amorphous In-Zn-O with In:Zn = 5:1, In atom (bonded to 6 O; 3.82 Å from the defect) (the lower in shift of 2 such) at an O vacancy (charge 0; the missing O was bonded to 3 In; nearest metals In at 2.3 Å, In at 2.3 Å, In at 2.4 Å, In at 2.8 Å and In at 3.2 Å) / r²SCAN (remark: not checked against measurements; a learned potential made the glass; with the core hole its sign may differ) / initial-state ΔBE(In 1s) vs. the In mean in the defect-free film -0.10 eV / change in the atom's initial-state In 1s binding energy on introducing the defect -0.13 eV
amorphous In-Ga-O with In:Ga = 1:1, In atom (bonded to 5 O; 3.10 Å from the defect) at an O vacancy with one H 2.6 Å away (charge -1; as H on metal; the missing O was bonded to 2 In and 1 Ga; the metals nearest to the vacant site are Ga at 1.6 Å, In at 1.9 Å, In at 2.0 Å, Ga at 3.6 Å and In at 3.7 Å) / r²SCAN (remark: not checked against measurements; a learned potential made the glass; metals trap two of the electrons, and in HSE06 such forms are almost never as stable as charge +1; without the cell's charged background, about 0.2 eV higher per unit of positive charge; with the core hole its sign may differ) / initial-state ΔBE(In 1s) vs. the In mean in the defect-free film -0.05 eV / change in the atom's initial-state In 1s binding energy on introducing the defect -0.14 eV
amorphous In-Ga oxide (In:Ga = 2:1), In atom (bonded to 5 O; 3.74 Å from the defect) at an O vacancy (charge +2; the missing O was bonded to 4 In; nearest metals In at 2.2 Å, In at 2.3 Å, In at 2.3 Å, In at 2.5 Å and In at 3.6 Å) / r²SCAN (remark: not checked against measurements; a learned potential made the glass; without the cell's charged background, about 0.2 eV higher per unit of positive charge; with the core hole its sign may differ) / initial-state ΔBE(In 1s) vs. the In mean in the defect-free film 0.35 eV / change in the atom's initial-state In 1s binding energy on introducing the defect 0.25 eV
amorphous In-Ga-O with In:Ga = 1:5, In atom (bonded to 5 O; 3.01 Å from the defect) at interstitial H (charge -1; as a hydroxyl; nearest metals Ga at 2.6 Å, Ga at 2.6 Å, Ga at 2.7 Å, Ga at 2.8 Å and Ga at 3.0 Å) / r²SCAN (remark: not checked against measurements; a learned potential made the glass; metals trap two of the electrons, and in HSE06 such forms are almost never as stable as charge +1; includes a lasting rearrangement of the glass; without the cell's charged background, about 0.2 eV higher per unit of positive charge; with the core hole its sign may differ) / initial-state ΔBE(In 1s) vs. the In mean in the defect-free film 0.14 eV / change in the atom's initial-state In 1s binding energy on introducing the defect 0.18 eV
amorphous In-Ga-Zn oxide (In:Ga:Zn = 1:4:1), In atom (with a share of the trapped electrons; neighbours O at 2.08, 2.11, 2.26 and 2.34 Å; nearest metal Ga at 2.62 Å; 5.64 Å from the defect) at interstitial H (charge -1; as a hydroxyl; nearest metals Zn at 2.4 Å, Ga at 2.4 Å, Ga at 2.4 Å, Ga at 2.5 Å and Ga at 2.7 Å) / r²SCAN (remark: not checked against measurements; a learned potential made the glass; metals trap two of the electrons, and in HSE06 such forms are almost never as stable as charge +1; includes a lasting rearrangement of the glass; without the cell's charged background, about 0.2 eV higher per unit of positive charge; with the core hole its sign may differ) / initial-state ΔBE(In 1s) vs. the In mean in the defect-free film -0.17 eV / change in the atom's initial-state In 1s binding energy on introducing the defect 0.04 eV
amorphous In-Zn-O with In:Zn = 1:1, In atom (bonded to 5 O; 3.80 Å from the defect) at an O vacancy with one H 3.4 Å away (charge -1; as H on metal; the missing O was bonded to 3 In and 1 Zn; the metals nearest to the vacant site are Zn at 1.6 Å, In at 1.9 Å, In at 1.9 Å, In at 2.8 Å and In at 3.4 Å) / r²SCAN (remark: not checked against measurements; a learned potential made the glass; it may ionize in a larger cell; metals trap two of the electrons, and in HSE06 such forms are almost never as stable as charge +1; without the cell's charged background, about 0.2 eV higher per unit of positive charge; with the core hole its sign may differ) / initial-state ΔBE(In 1s) vs. the In mean in the defect-free film 0.39 eV / change in the atom's initial-state In 1s binding energy on introducing the defect 0.02 eV
amorphous 1:3:2 indium-gallium-zinc oxide, In atom (bonded to 5 O; 3.95 Å from the defect) at an O vacancy (charge 0; the missing O was bonded to 2 Ga and 1 Zn; nearest metals Ga at 1.5 Å, Ga at 1.5 Å, Zn at 2.0 Å, Ga at 2.9 Å and Zn at 3.5 Å) / r²SCAN (remark: not checked against measurements; a learned potential made the glass; with the core hole its sign may differ) / initial-state ΔBE(In 1s) vs. the In mean in the defect-free film -0.01 eV / change in the atom's initial-state In 1s binding energy on introducing the defect 0.08 eV
amorphous In-Zn-O with In:Zn = 2:1, In atom (bonded to 6 O; 2.86 Å from the defect) at interstitial H (charge +1; as a hydroxyl; nearest metals Zn at 2.4 Å, In at 2.6 Å, In at 2.8 Å, In at 2.9 Å and In at 3.0 Å) / r²SCAN (remark: not checked against measurements; a learned potential made the glass; the structure isn't a minimum in HSE06; without the cell's charged background, about 0.2 eV higher per unit of positive charge; with the core hole its sign may differ) / initial-state ΔBE(In 1s) vs. the In mean in the defect-free film -0.33 eV / change in the atom's initial-state In 1s binding energy on introducing the defect -0.04 eV
amorphous 5:1:6 indium-gallium-zinc oxide, In atom (bonded to 5 O; to 6 O without the defect; 2.33 Å from the defect) at an O vacancy (charge +2; the missing O was bonded to 3 In; nearest metals In at 2.1 Å, In at 2.3 Å, In at 2.4 Å, In at 3.0 Å and In at 3.2 Å) / r²SCAN (remark: not checked against measurements; a learned potential made the glass; without the cell's charged background, about 0.2 eV higher per unit of positive charge; with the core hole its sign may differ) / initial-state ΔBE(In 1s) vs. the In mean in the defect-free film 0.33 eV / change in the atom's initial-state In 1s binding energy on introducing the defect 0.56 eV
amorphous 2:1:1 indium-gallium-zinc oxide, In atom (bonded to 6 O; 3.50 Å from the defect) at an O vacancy with one H 2.6 Å away (charge -1; as H on metal; the missing O was bonded to 2 In and 2 Zn; the metals nearest to the vacant site are Zn at 1.6 Å, In at 1.9 Å, In at 2.1 Å, Zn at 2.5 Å and Zn at 3.5 Å) / r²SCAN (remark: not checked against measurements; a learned potential made the glass; metals trap two of the electrons, and in HSE06 such forms are almost never as stable as charge +1; without the cell's charged background, about 0.2 eV higher per unit of positive charge; with the core hole its sign may differ) / initial-state ΔBE(In 1s) vs. the In mean in the defect-free film -0.46 eV / change in the atom's initial-state In 1s binding energy on introducing the defect -0.05 eV
amorphous 5:1:3 indium-gallium-zinc oxide, In atom (bonded to 5 O; 3.96 Å from the defect) at interstitial H (charge -1; as H on metal; nearest metals In at 1.8 Å, In at 1.9 Å, Zn at 2.7 Å, Zn at 3.4 Å and In at 3.4 Å) / r²SCAN (remark: not checked against measurements; a learned potential made the glass; usually not the lowest form at this charge; includes a lasting rearrangement of the glass; without the cell's charged background, about 0.2 eV higher per unit of positive charge; with the core hole its sign may differ) / initial-state ΔBE(In 1s) vs. the In mean in the defect-free film -0.12 eV / change in the atom's initial-state In 1s binding energy on introducing the defect 0.05 eV
amorphous 2:3:1 indium-gallium-zinc oxide, In atom (bonded to 5 O; 3.56 Å from the defect) at interstitial H (charge -1; as H on metal; nearest metals In at 1.8 Å, In at 2.1 Å, Ga at 2.7 Å, Ga at 2.8 Å and In at 3.2 Å) / r²SCAN (remark: not checked against measurements; a learned potential made the glass; the structure isn't a minimum in HSE06; usually not the lowest form at this charge; includes a lasting rearrangement of the glass; without the cell's charged background, about 0.2 eV higher per unit of positive charge; with the core hole its sign may differ) / initial-state ΔBE(In 1s) vs. the In mean in the defect-free film 0.26 eV / change in the atom's initial-state In 1s binding energy on introducing the defect 0.13 eV
amorphous 4:1:1 indium-gallium-zinc oxide, In atom (bonded to 5 O; 3.58 Å from the defect) at interstitial H (charge -1; as a hydroxyl; nearest metals Ga at 2.5 Å, Ga at 2.5 Å, In at 2.6 Å, In at 2.7 Å and In at 2.8 Å) / r²SCAN (remark: not checked against measurements; a learned potential made the glass; the structure isn't a minimum in HSE06; metals trap two of the electrons, and in HSE06 such forms are almost never as stable as charge +1; without the cell's charged background, about 0.2 eV higher per unit of positive charge; with the core hole its sign may differ) / initial-state ΔBE(In 1s) vs. the In mean in the defect-free film 0.10 eV / change in the atom's initial-state In 1s binding energy on introducing the defect 0.11 eV
a-InGaZnO$_4$ model prepared by cooling at 3 K/ps, In atom (with a share of the trapped electrons; neighbours O at 2.09, 2.15, 2.29 and 2.33 Å; nearest metal In at 2.67 Å; 3.69 Å from the defect) at interstitial H (charge -1; as a hydroxyl; nearest metals Ga at 2.4 Å, Zn at 2.4 Å, In at 2.5 Å, In at 2.8 Å and Ga at 3.3 Å) / r²SCAN (remark: not checked against measurements; a learned potential made the glass; it may ionize in a larger cell; metals trap two of the electrons, and in HSE06 such forms are almost never as stable as charge +1; includes a lasting rearrangement of the glass; without the cell's charged background, about 0.2 eV higher per unit of positive charge; with the core hole its sign may differ) / initial-state ΔBE(In 1s) vs. the In mean in the defect-free film 0.24 eV / change in the atom's initial-state In 1s binding energy on introducing the defect -0.19 eV
amorphous In-Ga-O with In:Ga = 1:2, In atom (neighbours O at 2.08, 2.19, 2.19, 2.21, 2.27 and 2.47 Å; nearest metal Ga at 3.12 Å; 3.1 Å from the defect) at interstitial H (charge +1; as a hydroxyl; nearest metals Ga at 2.4 Å, In at 2.6 Å, In at 2.7 Å, In at 2.9 Å and Ga at 3.1 Å) / r²SCAN (remark: not checked against measurements; a learned potential made the glass; without the cell's charged background, about 0.2 eV higher per unit of positive charge; with the core hole its sign may differ) / initial-state ΔBE(In 1s) vs. the In mean in the defect-free film 0.32 eV / change in the atom's initial-state In 1s binding energy on introducing the defect 0.25 eV
amorphous 10:1:1 indium-gallium-zinc oxide, In atom (bonded to 5 O; to 6 O without the defect; 3.59 Å from the defect) at interstitial H (charge -1; as H on metal; nearest metals In at 1.9 Å, In at 2.0 Å, Zn at 2.5 Å, In at 3.0 Å and In at 3.6 Å) / r²SCAN (remark: not checked against measurements; a learned potential made the glass; usually not the lowest form at this charge; without the cell's charged background, about 0.2 eV higher per unit of positive charge; with the core hole its sign may differ) / initial-state ΔBE(In 1s) vs. the In mean in the defect-free film 0.48 eV / change in the atom's initial-state In 1s binding energy on introducing the defect -0.12 eV
In$_2$O$_3$ in the amorphous state, In atom (bonded to 5 O; to 6 O without the defect; 2.83 Å from the defect) at interstitial H (charge +1; as a hydroxyl; nearest metals In at 2.5 Å, In at 2.6 Å, In at 2.7 Å, In at 2.8 Å and In at 3.0 Å) / r²SCAN (remark: not checked against measurements; a learned potential made the glass; without the cell's charged background, about 0.2 eV higher per unit of positive charge; with the core hole its sign may differ) / initial-state ΔBE(In 1s) vs. the In mean in the defect-free film 0.19 eV / change in the atom's initial-state In 1s binding energy on introducing the defect 0.06 eV
amorphous 2:1:2 indium-gallium-zinc oxide, In atom (bonded to 5 O; to 6 O without the defect; 3.45 Å from the defect) at interstitial H (charge -1; as a hydroxyl; nearest metals Zn at 2.5 Å, In at 2.8 Å, In at 3.0 Å, In at 3.1 Å and Zn at 3.2 Å) / r²SCAN (remark: not checked against measurements; a learned potential made the glass; metals trap two of the electrons, and in HSE06 such forms are almost never as stable as charge +1; without the cell's charged background, about 0.2 eV higher per unit of positive charge; with the core hole its sign may differ) / initial-state ΔBE(In 1s) vs. the In mean in the defect-free film -0.42 eV / change in the atom's initial-state In 1s binding energy on introducing the defect 0.12 eV
amorphous 3:2:1 indium-gallium-zinc oxide, In atom (bonded to 5 O; to 6 O without the defect; 2.58 Å from the defect) at an O vacancy (charge +2; the missing O was bonded to 2 In, 1 Ga and 1 Zn; nearest metals In at 2.5 Å, Zn at 2.5 Å, In at 2.6 Å, Ga at 3.1 Å and Ga at 3.1 Å) / r²SCAN (remark: not checked against measurements; a learned potential made the glass; without the cell's charged background, about 0.2 eV higher per unit of positive charge; with the core hole its sign may differ) / initial-state ΔBE(In 1s) vs. the In mean in the defect-free film -0.33 eV / change in the atom's initial-state In 1s binding energy on introducing the defect -0.11 eV
amorphous 3:1:2 indium-gallium-zinc oxide, In atom (bonded to 6 O; 3.50 Å from the defect) at interstitial H (charge -1; as a hydroxyl; nearest metals Ga at 2.4 Å, Ga at 2.5 Å, In at 2.6 Å, In at 2.7 Å and Zn at 3.2 Å) / r²SCAN (remark: not checked against measurements; a learned potential made the glass; it may ionize in a larger cell; metals trap two of the electrons, and in HSE06 such forms are almost never as stable as charge +1; without the cell's charged background, about 0.2 eV higher per unit of positive charge; with the core hole its sign may differ) / initial-state ΔBE(In 1s) vs. the In mean in the defect-free film -0.12 eV / change in the atom's initial-state In 1s binding energy on introducing the defect -0.03 eV
amorphous 4:2:3 indium-gallium-zinc oxide, In atom (bonded to 6 O; 3.76 Å from the defect) at an O vacancy holding one H (charge -1; as H on metal; the missing O was bonded to 2 In and 1 Ga; nearest metals In at 1.8 Å, In at 1.8 Å, Ga at 2.1 Å, In at 3.1 Å and Ga at 3.2 Å) / r²SCAN (remark: not checked against measurements; a learned potential made the glass; it may ionize in a larger cell; metals trap two of the electrons, and in HSE06 such forms are almost never as stable as charge +1; without the cell's charged background, about 0.2 eV higher per unit of positive charge; with the core hole its sign may differ) / initial-state ΔBE(In 1s) vs. the In mean in the defect-free film 0.20 eV / change in the atom's initial-state In 1s binding energy on introducing the defect -0.06 eV